First-principles data

## TiSi, (001)-oriented film, about 10 Å thick, with C for the outermost Si
LDA results
N(E) within ~0.2 eV of E_F: 0.759 states/eV per atom